Q: What does r²SCAN + spin-orbit coupling give for hole-type charge carriers in rhombohedral Cu2MgRh4S8 (space group No. 166) (remark: The undoped crystal's own electrons and holes change the coefficient by 10 μV/K or more up to 10¹⁸ per cm³ at 300 K, up to 10²⁰ at 600 K and up to 10²¹ at 900 K, and the second set's often at heavier doping and lower temperature too. Those values, of which some even have their sign reversed, hang on the gap, and on giving electrons and holes the same relaxation time. r2SCAN usually makes a gap too narrow. HSE06 gives these bands a gap of 0.98 eV)?
A: The Seebeck coefficient S at T = 900 K and doping concentration 1e+18 cm⁻³ is -174 μV K⁻¹, the Seebeck coefficient S at T = 900 K and doping concentration 1e+19 cm⁻³ is -164 μV K⁻¹, the Seebeck coefficient S at T = 900 K and doping concentration 1e+20 cm⁻³ is -33 μV K⁻¹ and the Seebeck coefficient S at T = 900 K and doping concentration 1e+21 cm⁻³ is 198 μV K⁻¹.

Task: estimate the DFT-r2SCAN result for rhombohedral MgZnSeS (space group No. 160) (remark: signs depend on the cell's orientation).
Answer: piezoelectric matrix element e15 (stress-charge form) 0.10 C/m², piezoelectric matrix element e22 (stress-charge form) 0.13 C/m², piezoelectric matrix element e31 (stress-charge form) 0.11 C/m² and piezoelectric matrix element e33 (stress-charge form) -0.22 C/m²